{"compound": "Mo₃TaW₅", "space_group": "P1̄, triclinic", "system": "niobium substituting for tantalum, 1 of 4 replaced", "method": "HISS", "density of states within about 0.4 eV of the Fermi energy [states/eV per atom]": 0.310}
{"compound": "As₄CaRh₆", "space_group": "P6̄m2, hexagonal", "system": "tin substituting for arsenic (9-fold site), 1 of 12 replaced", "method": "r2SCAN", "density of states within about 0.4 eV of the Fermi energy [states/eV per atom]": 0.466}
{"compound": "Mo₃S₄Te₄V", "space_group": "Pm, monoclinic", "system": "iodine substituting for tellurium (site 3 of 4), 1 of 8 replaced", "method": "WC", "density of states within about 0.4 eV of the Fermi energy [states/eV per atom]": 0.432}
{"compound": "Au₂InZn₂", "space_group": "P4/mbm, tetragonal", "system": "neutral missing indium atom, simulation box of 30 atoms", "method": "r2SCAN", "density of states within about 0.4 eV of the Fermi energy [states/eV per atom]": 0.284}
{"compound": "Mo₃Nb₂Ta", "space_group": "Pmma, orthorhombic", "method": "r²SCAN+SOC", "density of states within about 0.4 eV of the Fermi energy [states/eV per atom]": 0.729}
{"compound": "Ca₄Pt₃", "space_group": "R3̄m, rhombohedral", "system": "neutral platinum self-interstitial, simulation box of 28 atoms", "method": "r2SCAN", "density of states within about 0.4 eV of the Fermi energy [states/eV per atom]": 0.302}
{"compound": "C₇Hf₄Zr₃", "space_group": "R3̄m, rhombohedral", "system": "neutral missing carbon atom (site 4 of 4), simulation box of 42 atoms", "method": "HSE06", "density of states within about 0.4 eV of the Fermi energy [states/eV per atom]": 0.108}
{"compound": "CaGa₂Sn", "space_group": "P4/mmm, tetragonal", "method": "OFR2", "density of states within about 0.4 eV of the Fermi energy [states/eV per atom]": 0.470}
{"compound": "Ag₂CaSr", "space_group": "P4/mmm, tetragonal", "system": "scandium substituting for strontium, 1 of 8 replaced", "method": "HSE06", "density of states within about 0.4 eV of the Fermi energy [states/eV per atom]": 0.601}
{"compound": "Heusler DyPbPd₂", "method": "MS-B86bl", "density of states within about 0.4 eV of the Fermi energy [states/eV per atom]": 1.409, "spin polarization around the Fermi energy [%]": -66.71, "maximum spin magnetic moment on a single atom [Bohr magnetons]": 4.619}
{"compound": "Bi₃SbTe₂", "space_group": "C2/c, monoclinic", "method": "r2SCAN", "remark": "doubtful: it relaxed to a cell whose proportions differ from the given one's by over 8%", "density of states within about 0.4 eV of the Fermi energy [states/eV per atom]": 0.619}
{"compound": "D019 WIr3", "space_group": "P63/mmc", "system": "Lu substituting for W, 1 in 6", "method": "HSE06", "density of states within about 0.4 eV of the Fermi energy [states/eV per atom]": 0.351}
{"compound": "Pt₄Sc₂Zn₃", "space_group": "C2/m, monoclinic", "method": "rSCAN", "density of states within about 0.4 eV of the Fermi energy [states/eV per atom]": 0.317}
{"compound": "AlCo", "space_group": "P3m1, trigonal", "method": "MS-PBEl", "density of states within about 0.4 eV of the Fermi energy [states/eV per atom]": 0.572, "spin polarization around the Fermi energy [%]": -31.41, "maximum spin magnetic moment on a single atom [Bohr magnetons]": 1.937}
{"compound": "Pd8Zn2As", "space_group": "Immm", "system": "neutral Pd vacancy (next to 8 Pd and 4 Zn), 33-atom cell", "method": "r2SCAN", "density of states within about 0.4 eV of the Fermi energy [states/eV per atom]": 0.394}
{"compound": "Ba₃CrN₃", "space_group": "P6₃/m, hexagonal", "system": "oxygen substituting for nitrogen, 1 of 12 replaced", "method": "r2SCAN", "density of states within about 0.4 eV of the Fermi energy [states/eV per atom]": 0.132, "spin polarization around the Fermi energy [%]": 0.96, "net spin magnetisation per cell [Bohr magnetons]": 1, "maximum spin magnetic moment on a single atom [Bohr magnetons]": 0.787}